Calculated properties

BaNd2PdO5 [No. 127], T/K = 600
functional: r2SCAN meta-GGA
median free path (heat carriers): 4.6 nm
median speed (heat carriers): 2.4 km/s
median lifetime (heat carriers): 1.9 ps

Ba2Si [No. 62]
functional: HSE06+SOC
undoped conductivity over relaxation time (c, 300 K): 0.00098 ×10¹⁸ per Ω m s
undoped conductivity over relaxation time (c, 600 K): 0.073 ×10¹⁸ per Ω m s
undoped conductivity over relaxation time (c, 900 K): 0.43 ×10¹⁸ per Ω m s

Mg2SnO4 [No. 55], T/K = 300
functional: r2SCAN meta-GGA
cubic forces at classical thermal displacements percent of harmonic: 15
four phonon percent of heat carrying phonons scattering: 7
tunnelling percent of conductivity: 4

NaYO2 [No. 15], p-type carriers
functional: r2SCAN+SOC
Seebeck coefficient at 300 K (doping 1e+18 per cm³): 734 μV/K
Seebeck coefficient at 300 K (doping 1e+19 per cm³): 536 μV/K
Seebeck coefficient at 300 K (doping 1e+20 per cm³): 343 μV/K
Seebeck coefficient at 300 K (doping 1e+21 per cm³): 173 μV/K

HgTe [F-43m], holes
functional: HSE06+SOC
Seebeck coefficient at 300 K (doping 1e+18 per cm³): -22 μV/K
Seebeck coefficient at 300 K (doping 1e+19 per cm³): 160 μV/K
Seebeck coefficient at 300 K (doping 1e+20 per cm³): 78 μV/K

HgIn2Se4 [I-4]
functional: r2SCAN+rVV10
remark: without LO-TO splitting
top optical phonon: 220 cm⁻¹

BaAl2TeO6 [No. 15], T/K = 300
functional: r2SCAN meta-GGA
lattice thermal conductivity: 3.7 W/(m K)
isotopically pure lattice thermal conductivity: 3.7 W/(m K)
lattice thermal conductivity in 100 nm grains: 2.8 W/(m K)
lattice thermal diffusivity: 1.8 mm²/s
isochoric heat capacity: 2.05 MJ/(m³ K)
heat capacity weighted anharmonic linewidth percent of frequency: 2.0

TlSr2YCu2O7 [No. 123]
functional: r2SCAN meta-GGA
energy above hull: 0.0 meV/atom
cohesive energy: 4.99 eV/atom
density: 6.82 g/cm³
formation energy with spin-orbit coupling: -2.098 eV/atom

Ba3SrF8 [No. 139]
functional: r2SCAN meta-GGA
strongest infrared line: 191 cm-1
strongest infrared line's intensity: 1686 km/mol
total infrared intensity: 2605 km/mol
highest polar longitudinal frequency: 351 cm-1

BiGa2S4 [No. 126], T/K = 300
functional: r2SCAN meta-GGA
lattice thermal conductivity: 4.6 W/(m K)
isotopically pure lattice thermal conductivity: 4.7 W/(m K)
lattice thermal conductivity in 100 nm grains: 2.6 W/(m K)
lattice thermal diffusivity: 3.0 mm²/s
isochoric heat capacity: 1.51 MJ/(m³ K)
heat capacity weighted anharmonic linewidth percent of frequency: 1.8

C2H6N4NaO4P [No. 15]
functional: HSE06 hybrid DFT
electronic permittivity: 2.44
refractive index: 1.56
birefringence: 0.079
reflectance below the gap: 0.048
electronic polarisability: 13.1 Å³ per formula unit

Ga3PTe3 [No. 8]
functional: r2SCAN+SOC
remark: The undoped crystal's own electrons and holes change the coefficient by 10 μV/K or more up to 10¹⁹ per cm³ at 300 K, up to 10²⁰ at 600 K and up to 10²⁰ at 900 K, and the second set's often at heavier doping and lower temperature too. Those values, of which some even have their sign reversed, hang on the gap, and on giving electrons and holes the same relaxation time. r2SCAN usually makes a gap too narrow. HSE06 gives these bands a gap of 0.38 eV
undoped Seebeck coefficient (best conducting, 300 K): 64 μV/K
undoped Seebeck coefficient (best conducting, 600 K): 64 μV/K
undoped Seebeck coefficient (best conducting, 900 K): 48 μV/K
undoped Seebeck coefficient (second, 300 K): -150 μV/K
undoped Seebeck coefficient (second, 600 K): -186 μV/K
undoped Seebeck coefficient (second, 900 K): -195 μV/K

tavorite-type V(PO4)F, T/K = 600
functional: r2SCAN+U
median free path (heat carriers): 10 nm
median speed (heat carriers): 3.6 km/s
median lifetime (heat carriers): 2.6 ps

half-Heusler NbRhSn, T/K = 600
functional: r2SCAN meta-GGA
cubic forces at classical thermal displacements percent of harmonic: 18
four phonon percent of heat carrying phonons scattering: 7
tunnelling percent of conductivity: 1

CaSn4Te5 [No. 71], p-type carriers
functional: HSE06+SOC
Seebeck coefficient at 900 K (doping 1e+18 per cm³): 159 μV/K
Seebeck coefficient at 900 K (doping 1e+19 per cm³): 304 μV/K
Seebeck coefficient at 900 K (doping 1e+20 per cm³): 197 μV/K
Seebeck coefficient at 900 K (doping 1e+21 per cm³): 81 μV/K

InS [Pnnm]
functional: r2SCAN meta-GGA
rms displacement along one axis (S, 0 K): 5.3 pm
rms displacement along one axis (S, 300 K): 11.0 pm
rms displacement along one axis (In, 0 K): 4.3 pm
rms displacement along one axis (In, 300 K): 11.6 pm